According to HSE06@PBE, Ga3PAs2 (Cm) (+2.4% uniaxial strain along [001], other dimensions held) has a computed smallest direct gap of 1.044 eV.
At the PBEsol0 level, Ba3TiO5 (I4/mcm) shows a computed smallest direct gap of 4.752 eV.